Computed values

We ran r2SCAN+rVV10 on HfGeN2 in R3m and found that its enthalpy of formation is -0.8 eV atom⁻¹.

When Zn4Mg3Ge4TeO18 in P3 is calculated with PBEsol, the enthalpy of formation is -1.8 eV atom⁻¹.

We ran r2SCAN on Tc2ZrSb in Fm-3m and found that its enthalpy of formation is -0.3 eV atom⁻¹.

We ran r2SCAN+rVV10 on InKClF3 in Cmcm and found that its enthalpy of formation is -2.6 eV atom⁻¹.